{"formula": "Mg2Si2PSbAs2", "sg": "C2", "case": "(001)-plane biaxial strain: +3%", "xc": "r2SCAN", "strain energy E_s [meV atom⁻¹]": 14.79, "average of the two in-plane principal stresses (tension taken as positive) [GPa]": 3.187}